First-principles data

Tb(HCO2)3 (R3m, No. 160) / DFT-r2SCAN / vibrational free energy F_vib at T = 50 K 156 meV per atom / vibrational free energy F_vib at T = 100 K 155 meV per atom / vibrational free energy F_vib at T = 200 K 147 meV per atom / vibrational free energy F_vib at T = 298 K 134 meV per atom / vibrational free energy F_vib at T = 600 K 69 meV per atom / vibrational free energy F_vib at T = 1000 K -60 meV per atom
Ti5GaSb2 (I4/mcm, No. 140) / DFT-r2SCAN / vibrational free energy F_vib at T = 50 K 35 meV per atom / vibrational free energy F_vib at T = 100 K 33 meV per atom / vibrational free energy F_vib at T = 200 K 17 meV per atom / vibrational free energy F_vib at T = 298 K -9 meV per atom / vibrational free energy F_vib at T = 600 K -130 meV per atom / vibrational free energy F_vib at T = 1000 K -351 meV per atom
Y2ScAlO6 (P21/c) / DFT-r2SCAN / vibrational free energy F_vib at T = 50 K 69 meV per atom / vibrational free energy F_vib at T = 100 K 68 meV per atom / vibrational free energy F_vib at T = 200 K 61 meV per atom / vibrational free energy F_vib at T = 298 K 47 meV per atom / vibrational free energy F_vib at T = 600 K -32 meV per atom / vibrational free energy F_vib at T = 1000 K -191 meV per atom
SrBi2Te4 (R-3m, No. 166) / r²SCAN+rVV10 / vibrational free energy F_vib at T = 50 K 14 meV per atom / vibrational free energy F_vib at T = 100 K 5 meV per atom / vibrational free energy F_vib at T = 200 K -28 meV per atom / vibrational free energy F_vib at T = 298 K -73 meV per atom / vibrational free energy F_vib at T = 600 K -256 meV per atom / vibrational free energy F_vib at T = 1000 K -559 meV per atom
KAl(CO3)2 (R-3, No. 148) / DFT-r2SCAN / vibrational free energy F_vib at T = 50 K 110 meV per atom / vibrational free energy F_vib at T = 100 K 109 meV per atom / vibrational free energy F_vib at T = 200 K 102 meV per atom / vibrational free energy F_vib at T = 298 K 90 meV per atom / vibrational free energy F_vib at T = 600 K 23 meV per atom / vibrational free energy F_vib at T = 1000 K -114 meV per atom
PdGeSeS2 (C2/m) / r²SCAN+rVV10 / vibrational free energy F_vib at T = 50 K 39 meV per atom / vibrational free energy F_vib at T = 100 K 35 meV per atom / vibrational free energy F_vib at T = 200 K 18 meV per atom / vibrational free energy F_vib at T = 298 K -9 meV per atom / vibrational free energy F_vib at T = 600 K -133 meV per atom / vibrational free energy F_vib at T = 1000 K -356 meV per atom
Ba2SrRuO6 (I4/m, No. 87) / DFT-r2SCAN / vibrational free energy F_vib at T = 50 K 50 meV per atom / vibrational free energy F_vib at T = 100 K 46 meV per atom / vibrational free energy F_vib at T = 200 K 31 meV per atom / vibrational free energy F_vib at T = 298 K 7 meV per atom / vibrational free energy F_vib at T = 600 K -106 meV per atom / vibrational free energy F_vib at T = 1000 K -314 meV per atom
Rb3CoO2 (Pnma) / DFT-r2SCAN / vibrational free energy F_vib at T = 50 K 31 meV per atom / vibrational free energy F_vib at T = 100 K 25 meV per atom / vibrational free energy F_vib at T = 200 K -1 meV per atom / vibrational free energy F_vib at T = 298 K -37 meV per atom / vibrational free energy F_vib at T = 600 K -190 meV per atom / vibrational free energy F_vib at T = 1000 K -452 meV per atom
BaCaRu2O8 (R-3) / DFT-r2SCAN / vibrational free energy F_vib at T = 50 K 59 meV per atom / vibrational free energy F_vib at T = 100 K 56 meV per atom / vibrational free energy F_vib at T = 200 K 40 meV per atom / vibrational free energy F_vib at T = 298 K 17 meV per atom / vibrational free energy F_vib at T = 600 K -93 meV per atom / vibrational free energy F_vib at T = 1000 K -294 meV per atom
WCl3 (P1, No. 1) / r²SCAN+U+rVV10 / vibrational free energy F_vib at T = 50 K 36 meV per atom / vibrational free energy F_vib at T = 100 K 32 meV per atom / vibrational free energy F_vib at T = 200 K 14 meV per atom / vibrational free energy F_vib at T = 298 K -15 meV per atom / vibrational free energy F_vib at T = 600 K -144 meV per atom / vibrational free energy F_vib at T = 1000 K -374 meV per atom
CuSeO4 (C2/c, No. 15) / DFT-r2SCAN / vibrational free energy F_vib at T = 50 K 73 meV per atom / vibrational free energy F_vib at T = 100 K 71 meV per atom / vibrational free energy F_vib at T = 200 K 61 meV per atom / vibrational free energy F_vib at T = 298 K 43 meV per atom / vibrational free energy F_vib at T = 600 K -45 meV per atom / vibrational free energy F_vib at T = 1000 K -216 meV per atom
weberite-type Sm3TaO7 (C2221, No. 20) / DFT-r2SCAN / vibrational free energy F_vib at T = 50 K 59 meV per atom / vibrational free energy F_vib at T = 100 K 57 meV per atom / vibrational free energy F_vib at T = 200 K 45 meV per atom / vibrational free energy F_vib at T = 298 K 26 meV per atom / vibrational free energy F_vib at T = 600 K -71 meV per atom / vibrational free energy F_vib at T = 1000 K -255 meV per atom
Zr2Si (I4/mcm, No. 140) / DFT-r2SCAN / vibrational free energy F_vib at T = 50 K 39 meV per atom / vibrational free energy F_vib at T = 100 K 37 meV per atom / vibrational free energy F_vib at T = 200 K 24 meV per atom / vibrational free energy F_vib at T = 298 K 0.0 meV per atom / vibrational free energy F_vib at T = 600 K -114 meV per atom / vibrational free energy F_vib at T = 1000 K -324 meV per atom
3R-AgInO2 / DFT-r2SCAN / vibrational free energy F_vib at T = 50 K 53 meV per atom / vibrational free energy F_vib at T = 100 K 50 meV per atom / vibrational free energy F_vib at T = 200 K 35 meV per atom / vibrational free energy F_vib at T = 298 K 12 meV per atom / vibrational free energy F_vib at T = 600 K -97 meV per atom / vibrational free energy F_vib at T = 1000 K -298 meV per atom
ReBr3 (R-3m, No. 166) / r²SCAN+rVV10 / vibrational free energy F_vib at T = 50 K 26 meV per atom / vibrational free energy F_vib at T = 100 K 20 meV per atom / vibrational free energy F_vib at T = 200 K -3 meV per atom / vibrational free energy F_vib at T = 298 K -38 meV per atom / vibrational free energy F_vib at T = 600 K -188 meV per atom / vibrational free energy F_vib at T = 1000 K -447 meV per atom
Ag2CdGeTe4 (I-4, No. 82) / r²SCAN+rVV10 / vibrational free energy F_vib at T = 50 K 18 meV per atom / vibrational free energy F_vib at T = 100 K 9 meV per atom / vibrational free energy F_vib at T = 200 K -23 meV per atom / vibrational free energy F_vib at T = 298 K -66 meV per atom / vibrational free energy F_vib at T = 600 K -243 meV per atom / vibrational free energy F_vib at T = 1000 K -538 meV per atom
Ba2Cu3O5 (Immm, No. 71) / DFT-r2SCAN / vibrational free energy F_vib at T = 50 K 45 meV per atom / vibrational free energy F_vib at T = 100 K 42 meV per atom / vibrational free energy F_vib at T = 200 K 28 meV per atom / vibrational free energy F_vib at T = 298 K 5 meV per atom / vibrational free energy F_vib at T = 600 K -107 meV per atom / vibrational free energy F_vib at T = 1000 K -313 meV per atom
La4Si2O7S3 (I41/amd, No. 141) / DFT-r2SCAN / vibrational free energy F_vib at T = 50 K 64 meV per atom / vibrational free energy F_vib at T = 100 K 62 meV per atom / vibrational free energy F_vib at T = 200 K 50 meV per atom / vibrational free energy F_vib at T = 298 K 30 meV per atom / vibrational free energy F_vib at T = 600 K -67 meV per atom / vibrational free energy F_vib at T = 1000 K -251 meV per atom
perovskite-type CuTa2O6 (Pmmm, No. 47) / DFT-r2SCAN / vibrational free energy F_vib at T = 50 K 67 meV per atom / vibrational free energy F_vib at T = 100 K 65 meV per atom / vibrational free energy F_vib at T = 200 K 56 meV per atom / vibrational free energy F_vib at T = 298 K 40 meV per atom / vibrational free energy F_vib at T = 600 K -47 meV per atom / vibrational free energy F_vib at T = 1000 K -218 meV per atom
Sr3Ga2As4 (C2/c, No. 15) / r²SCAN+rVV10 / vibrational free energy F_vib at T = 50 K 25 meV per atom / vibrational free energy F_vib at T = 100 K 20 meV per atom / vibrational free energy F_vib at T = 200 K -3 meV per atom / vibrational free energy F_vib at T = 298 K -38 meV per atom / vibrational free energy F_vib at T = 600 K -187 meV per atom / vibrational free energy F_vib at T = 1000 K -445 meV per atom
Nb2Te3 (C2/m, No. 12) / r²SCAN+rVV10 / vibrational free energy F_vib at T = 50 K 25 meV per atom / vibrational free energy F_vib at T = 100 K 21 meV per atom / vibrational free energy F_vib at T = 200 K -2 meV per atom / vibrational free energy F_vib at T = 298 K -36 meV per atom / vibrational free energy F_vib at T = 600 K -183 meV per atom / vibrational free energy F_vib at T = 1000 K -438 meV per atom
CaAl2O(BO3)2 (R-3c) / DFT-r2SCAN / vibrational free energy F_vib at T = 50 K 102 meV per atom / vibrational free energy F_vib at T = 100 K 101 meV per atom / vibrational free energy F_vib at T = 200 K 95 meV per atom / vibrational free energy F_vib at T = 298 K 82 meV per atom / vibrational free energy F_vib at T = 600 K 15 meV per atom / vibrational free energy F_vib at T = 1000 K -124 meV per atom
SrNiPuO6 (C2/c) / r²SCAN+U / vibrational free energy F_vib at T = 50 K 61 meV per atom / vibrational free energy F_vib at T = 100 K 59 meV per atom / vibrational free energy F_vib at T = 200 K 48 meV per atom / vibrational free energy F_vib at T = 298 K 30 meV per atom / vibrational free energy F_vib at T = 600 K -64 meV per atom / vibrational free energy F_vib at T = 1000 K -245 meV per atom
Y6AsO12 (R-3, No. 148) / DFT-r2SCAN / vibrational free energy F_vib at T = 50 K 60 meV per atom / vibrational free energy F_vib at T = 100 K 59 meV per atom / vibrational free energy F_vib at T = 200 K 50 meV per atom / vibrational free energy F_vib at T = 298 K 33 meV per atom / vibrational free energy F_vib at T = 600 K -56 meV per atom / vibrational free energy F_vib at T = 1000 K -231 meV per atom